First-principles data

interstitial H near the interface of Al2O3 on In-terminated InP(001), 4.4 Å into the amorphous Al2O3 from interface 1, the upper cation-terminated (001) face of InP against Al2O3, bonded to 1 O at charge +1, bonded to 2 Al at charge -1
functional: TASK
remark: one site in one model; shallow levels aren't counted; its depth differs with its charge
q (E$_{VBM}$ ≤ E$_{F}$ ≤ E$_{CBM}$, InP): 1 e